HSE06+D3 run on Na₂PdCl₆ (space group No. 14) finished: cell volume per atom = 21.9 Å³/atom